{"compound": "zinc-blende CdTe", "space_group": "F-43m", "system": "Cl on Te's site next to interstitial H, charge 0, atom: Cl with 3 Cd at 2.62 to 3.22 Å, part of the defect", "method": "r2SCAN meta-GGA", "Bader charge of Cl (ground state) [e]": -0.69}
{"compound": "(1̄11)-oriented monoclinic HfO₂ after surface hydroxylation (2.3 × 10¹⁴ terminal and 2.3 × 10¹⁴ bridging OH groups/cm²)", "system": "Cl atom (bonded to Hf, and to Hf of the surface) of intact adsorbed HfCp2Cl2, surface coverage 0.76 nm⁻²", "method": "r²SCAN on r²SCAN+rVV10 geometries", "Bader charge of Cl (ground state) [e]": -0.70, "Bader charge of Cl (with the core hole, counting its charge) [e]": -0.01, "adsorbate's gain of Bader electrons with the core hole (which overstates the charge transfer)": 0.17}
{"compound": "clean Mo(110) surface", "system": "Cl atom (in Cl3OW; bonded to W, and to 3 Mo of the surface) of reacted WOCl4 (split into Cl3OW (on Mo) and Cl (on Mo)), surface coverage 0.89 nm⁻²", "method": "r²SCAN on r²SCAN+rVV10 geometries", "remark": "other products may be lower", "Bader charge of Cl (ground state) [e]": -0.63, "Bader charge of Cl (with the core hole, counting its charge) [e]": -0.12, "adsorbate's gain of Bader electrons with the core hole (which overstates the charge transfer)": 0.62}
{"compound": "Ir(111), with a quarter layer of O in fcc hollows (2×2)", "system": "Cl atom (bonded to Ir of the surface; one of 3 alike) of reacted SnCl4 (split into ClSn (on Ir) and 3 × Cl (on Ir)), coverage 0.98 per nm²", "method": "r²SCAN on r²SCAN+rVV10 geometries", "remark": "other products may be lower", "Bader charge of Cl (ground state) [e]": -0.44, "Bader charge of Cl (with the core hole, counting its charge) [e]": 0.03, "adsorbate's gain of Bader electrons with the core hole (which overstates the charge transfer)": 0.68}
{"compound": "bare (101̄0) face of AlN", "system": "Cl atom (in Cl4Ta; bonded to Ta, and to Al of the surface; one of 3 alike) of reacted TaCl5 (split into Cl4Ta (on Al and N) and Cl (on Al)), surface coverage 1.08 nm⁻²", "method": "r²SCAN on r²SCAN+rVV10 geometries", "remark": "other products may be lower", "Bader charge of Cl (ground state) [e]": -0.74, "Bader charge of Cl (with the core hole, counting its charge) [e]": -0.03, "adsorbate's gain of Bader electrons with the core hole (which overstates the charge transfer)": 0.21, "range of the initial-state Cl 2p3/2 shifts over the like atoms (highest less lowest) [eV]": 0.13}
{"compound": "hydroxylated hexagonal La2O3(0001), with 10.0 OH per nm²", "system": "Cl atom (in Cl4Ta; bonded to Ta; one of 4 alike) of the adsorbed product of the step O-H* + TaCl5 → O-TaCl4* + HCl, coverage 0.83 per nm²", "method": "r²SCAN on r²SCAN+rVV10 geometries", "remark": "one of several forms of this termination; the surface is metastable, as it has a lower form; the product may have lower forms", "Bader charge of Cl (ground state) [e]": -0.59, "range of the initial-state Cl 2p3/2 shifts over the like atoms (highest less lowest) [eV]": 0.05}
{"compound": "corundum (Al₂O₃)", "system": "chlorine substituting for oxygen next to calcium substituting for aluminum (Cl_O–Ca_Al), charge 0, atom: Cl with 3 Al at 2.13 to 2.24 Å, 1 Ca at 2.49 Å and 5 O at 2.70 to 2.73 Å, part of the defect", "method": "r2SCAN meta-GGA", "Bader charge of Cl (ground state) [e]": -0.87}
{"compound": "clean Ta(110) surface", "system": "Cl atom (in AlCl2; bonded to Al) of the adsorbed product of the step AlCl3 → AlCl2* + Cl*, surface coverage 0.81 nm⁻²", "method": "r²SCAN on r²SCAN+rVV10 geometries", "remark": "the product may have lower forms", "Bader charge of Cl (ground state) [e]": -0.80}